Task: estimate the ωB97M-V//r2SCAN+rVV10 result for Hf(OMe)4 adsorbed on Si0.5Ge0.5(100)-(2×1), with one H on each dimer atom (intact molecule, surface coverage 0.82 nm^-2) (remark: not checked against measurements; one random arrangement of the alloy; counts from the monomer, though the vapour can be largely dimers; at best metastable, as a reacted form is lower in r2SCAN+rVV10).
Answer: ΔE_ads (negative means binding) -0.64 eV

Task: estimate the PBEsol result for perovskite SrTiO3 with 1 La for Sr and 1 Al for Ti in 4 formula units (lowest arrangement found, (001) film clamped to the lattice of SrMoO3, space group P1, pseudocubic axes a ≤ b) (remark: not checked against measurements; for one orientation of the dopants).
Answer: cell length a 3.951 Å, length of lattice vector b 3.951 Å, lattice constant c 3.801 Å, formula unit volume Vfu 59.33 Å^3, mean metal–anion–metal bridging angle between octahedra 167.7 deg and largest departure of a unit-cell angle from 90° 0.1 deg